Computed values

harmonic transition-state theory on rev-vdW-DF2 run on the reaction SiF* + H* → HF* + Si* on Si-terminated tetragonal MoSi2(112) (remark: this method missed its lab check on barriers) finished: log10 of the site-normalized backward rate constant in s⁻¹ at unit coverages, 300 °C = 6.3
ωB97X-D3(BJ) run on gaseous Mo(OH)2⁻, quartet, anion of: dihydroxomolybdenum finished: Mo–O distance (center to ligand) = 1.958 angstrom, ∠O–Mo–O = 150 °
GGA-PBEsol run on wurtzite GaN with Be on 16.7% of the cation sites and Ti on 16.7% of the cation sites, stress-free, one quasi-random Ga32Be8Ti8N48 cell, single domain (remark: the same calculation in r2SCAN+rVV10 missed its lab check) finished: d33 = 5.8 pm/V, d31 = -2.2 pm/V, d15 = -1.8 pm/V, d33,f of a substrate-clamped film along the c axis = 4.20 pm/V
r2SCAN+rVV10 run on amorphous Al2O3 with 7.2 OH per nm², full inhibitor layer of butylamine (bound by BuNH2 + OH* → C4H10N* + H2O), 1.11 nm² cell, 3.6 molecules per nm² (remark: this method missed its lab check on layers' densities and losses; one patch of a glass that a learned potential made; some protons have moved; the full layer is unfavourable at 200 °C and 100 Pa; the slab has a lower form) finished: mean reaction energy, ΔE_rxn, per molecule = 0.06 eV, reaction energy for refilling the vacancy left by the most weakly bound molecule = 0.32 eV